Calculated properties

Task: estimate the LDA result for monoclinic W3Se3S2Te (Cm) (remark: doubtful: it includes the strain energy of another functional's geometry).
Answer: mixing energy relative to W3S5Te and W3Se5Te in the Cm structure 4.674 meV/atom

Q: What does PET-MAD-S 1.6+D3(BJ) (machine-learned potential) give for rhombohedral ZnInAsSe (R3m)?
A: The bulk modulus is 58 GPa.